{"formula": "Sr2Pb", "sg": "Pnma", "case": "(010)-oriented surface, film thickness 10.9 Å", "xc": "r2SCAN", "remark": "doubtful", "work function φ [eV]": 2.80}
{"formula": "IrPt5Pd4Si5", "sg": "C2", "case": "closely spaced dopants", "xc": "PBEsol", "D(E) averaged from about 0.4 eV below to about 0.4 eV above EF [states/eV per atom]": 0.326}
{"formula": "Sr2Au3AgGa4", "sg": "P-4m2", "case": "neutral Sr vacancy, 30-atom cell", "xc": "vdW-DF-C09", "D(E) averaged from about 0.4 eV below to about 0.4 eV above EF [states/eV per atom]": 0.447}
{"formula": "Nb2MoSi2", "sg": "P4/mbm", "case": "W substituting for Mo, 1 in 6", "xc": "SOGGA", "substitution energy [eV]": 0.27}
{"formula": "Ge8SSe3Te4", "sg": "Pm", "case": "neutral S-on-Ge antisite (site 4 of 8), 32-atom cell", "xc": "DD-r2SCANH+SOC", "calculated largest gap near EF [eV]": 0.333, "calculated HOMO-LUMO energy gap ΔEHL [eV]": 0.333}
{"formula": "Ba2CdSe2F2", "sg": "P-4m2", "case": "neutral barium vacancy, calculated in a cell of 28 atoms", "xc": "r2SCAN", "remark": "doubtful", "net spin magnetization integrated over the cell [μB]": 0.418, "highest spin magnetic moment among all atomic sites [μB]": 0.073}
{"formula": "ScNiC2", "sg": "P4/nmm", "case": "(100) surface, 6.7 Å film", "xc": "r2SCAN", "work function φ [eV]": 3.81}
{"formula": "1T-HfTe2", "sg": "P-3m1", "case": "Zn substituting for Hf, 1 in 9", "xc": "r2SCAN+rVV10", "D(E) averaged from about 0.4 eV below to about 0.4 eV above EF [states/eV per atom]": 0.284}
{"formula": "YPd5Te", "sg": "P4/mmm", "case": "lanthanum on the yttrium site, 1/4 substitution", "xc": "r2SCAN", "substitution energy [eV]": 0.53}
{"formula": "YScInN3", "sg": "P4/nmm", "case": "(100) surface, 9.9 Å film", "xc": "PBEsol", "calculated energy band gap [eV]": 0.44}
{"formula": "LaSnO", "sg": "P4/nmm", "case": "(100)-oriented surface, film thickness 4.0 Å", "xc": "HSEsol", "remark": "doubtful: it includes the strain energy of another functional's geometry", "surface energy γ [J m⁻²]": 0.75}
{"formula": "Sr3TiRuO7", "sg": "I4mm", "xc": "PBEsol", "D(E) averaged from about 0.4 eV below to about 0.4 eV above EF [states/eV per atom]": 0.283, "highest spin magnetic moment among all atomic sites [μB]": 0.000}
{"formula": "Na2PdSe2", "sg": "Cmc2_1", "case": "(100)-oriented surface, film thickness 7.4 Å", "xc": "LDA", "remark": "doubtful: it includes the strain energy of another functional's geometry", "surface energy γ [J m⁻²]": 0.98}
{"formula": "α-sodium monouranate", "case": "(100)-oriented surface, film thickness 14.2 Å", "xc": "LDA+SOC", "IP [eV]": 5.76}
{"formula": "Heusler NbCo2Ga", "case": "(110)-oriented surface, film thickness 6.2 Å", "xc": "BEEF-vdW", "remark": "doubtful", "highest spin magnetic moment among all atomic sites [μB]": 0.325}
{"formula": "Rb3KSn2I12", "sg": "P1", "xc": "r2SCAN", "formation energy referenced to the P21/c phases of K2SnI6 and Rb2SnI6 [meV per atom]": 1.218}